Crystal, Space group, Case, Theory, Remark, Result
electron-induced loss of a singly charged chlorine cation from gas-phase NiCl₂(C₂H₄) leaving neutral NiCl(C₂H₄) and 2 free electrons, -, -, CCSD(T)//ωB97X-D3(BJ), not checked against measurements, thermochemical threshold energy at 0 K 15.41 eV
"Hf₀.₅Zr₀.₅O₂, tetragonal, S.G. P42/nmc, cation sites 12.5% Sc and 12.5% Nb", -, "stress-free, one quasi-random Hf12Zr12Sc4Nb4O64 cell", r2SCAN+rVV10, -, effective coordination number of Sc 6.5; mean bond length of Sc 2.160 Å; effective coordination number of Hf 6.7; mean bond length of Hf 2.136 Å; effective coordination number of Zr 6.6; mean bond length of Zr 2.146 Å
low-density amorphous InGaZnO₄ (4.75 g/cm³), -, "O atom (bonded to 2 Ga and 1 Zn; 3.91 Å from the defect) at interstitial H (charge -1; as H on metal; nearest metals Ga at 1.6 Å, In at 2.6 Å, Zn at 2.7 Å, In at 3.4 Å and Ga at 3.6 Å)", r²SCAN, "not checked against measurements; a learned potential made the glass; usually not the lowest form at this charge; without the cell's charged background, about 0.2 eV higher per unit of positive charge; with the core hole its sign may differ", initial-state O 1s binding-energy shift (relative to its element's mean in the defect-free film) 0.36 eV; initial-state O 1s binding-energy shift (relative to the same atom without the defect) 0.13 eV
F substituting for O at the 180° domain wall on (010) in ferroelectric orthorhombic (Pca2_1) Hf₀.₅Zr₀.₅O₂, -, "with the tetragonal pattern reversed and the polar layers in register, which is locally Pbca, cations ordered in planes that alternate along c, charge +1, defect at (0.25, 0.25, 0.25) of the non-polar parent's cell, 4-fold O site, one defect per 53 Å² of wall, wall moving with oxygen crossing the cation plane", LDA on r2SCAN+rVV10 geometries, "not checked against measurements; uncorrected for its images' field, which can attract the wall", barrier for the wall to step through the defect (easier direction) 0.847 eV; barrier for the wall to step through the defect (harder direction) 0.870 eV; highest overall climb for the wall to pass the defect (easier direction) 0.869 eV; highest overall climb for the wall to pass the defect (harder direction) 0.884 eV
orthorhombic ZrO₂, "Pca2₁, orthorhombic", As incorporated on the Zr sublattice (As_Zr), HSE06, this method missed its lab check, highest stable charge 1 e; lowest stable charge -1 e
the gas-phase dissociation AlH2(OEt) → AlH2 + OEt, -, -, PBE0-D3(BJ)//ωB97X-D3(BJ), not checked against measurements; a structure keeps a stray imaginary mode, bond dissociation energy at 0 K 4.62 eV
ZB GaAs, -, "defect pair of an As vacancy and H at an interstitial site (V_As–Hᵢ), in its lowest form at each charge", r²SCAN, -, "relaxation volume (charge +2, Fermi level at the valence band top) 12.1 Å³; relaxation volume (charge +2, Fermi level at the conduction band bottom) 47.6 Å³; slope of the formation energy with tensile biaxial strain in the (001) plane (charge +2, Fermi level at the valence band top) -63 meV/%; slope of the formation energy with tensile strain under uniaxial stress along [110] (charge +2, Fermi level at the valence band top, minimum over orientations) -35 meV/%; slope of the formation energy with tensile strain under uniaxial stress along [110] (charge +2, Fermi level at the valence band top, maximum over orientations) -26 meV/%"
"SiO₂/4H-SiC (polar faces, model 4)", -, "C atom (bonded to 1 C at 1.64 Å and 3 Si at 1.92 to 1.94 Å; 2.1 Å from the defect's centre; 1.3 Å into the 4H-SiC from the interface at the Si face (0001) of 4H-SiC) at a C dangling bond (backed by three C, a C on a Si site of the top layer) with added Cl (charge 0; at the interface at the Si face (0001) of 4H-SiC) in a stack", PBEsol ΔSCF on HSE06 geometries, atoms' shifts narrowly missed their lab check; one small model of the interface, core-level C 1s binding-energy shift (relative to the same atom without the defect) 0.14 eV; initial-state part of the C 1s shift (relative to the same atom without the defect) 0.19 eV; final-state (screening) part of the C 1s shift (relative to the same atom without the defect) -0.05 eV
a free-standing (112) film of 8 cation layers cut from tetragonal (P42/nmc) HfO2, -, "indexed on a 3.6 × 3.6 × 5.2 Å cell, with 1 × (3 O replaced by 2 N) on each face per 36 Å² cell", r2SCAN on r2SCAN+rVV10 geometries, not checked against measurements, energy of the crystal that it was cut from relative to the bulk monoclinic (P21/c) phase 147.5 meV per cation
4H-SiC, -, "Mo incorporated on the C sublattice (Mo_C), 4H polytype, hexagonal (h) C site, neutral, Mo relaxed off the site, like an interstitial beside a vacancy, 1e20 defects/cm³, averaged over directions", PBEsol (partly with r2SCAN force constants) + T-matrix and Boltzmann transport, "the same calculation in r2SCAN missed its lab check; from a small supercell, whose images affect the defect strongly", lattice thermal conductivity at 300 K (free paths limited by boundaries to 20 nm) 20.1 W/(m K); lattice thermal conductivity at 300 K (free paths limited by boundaries to 100 nm) 35.8 W/(m K); lattice thermal conductivity at 300 K (free paths limited by boundaries to 1000 nm) 57.3 W/(m K)
"loss of one O atom from adsorbed CH₃CO to the Al/Rh-terminated RhAl(110) surface, leaving CH₃C* and O*", -, -, r2SCAN+rVV10//rev-vdW-DF2, the same calculation in rev-vdW-DF2 missed its lab check, activation barrier from the adsorbed reactant 1.22 eV
β-Si₃N₄, "P6₃/m, hexagonal", "defect pair of C incorporated on the Si sublattice and C incorporated on the Si sublattice (C_Si–C_Si), charge -1, spin 1/2, about C1 symmetry", DD-PBE0 on HSE06 geometries, this charge is never the stable one, net spin on all the C atoms 0.68 electrons; net spin on all the N atoms 0.20 electrons; net spin on all the Si atoms 0.12 electrons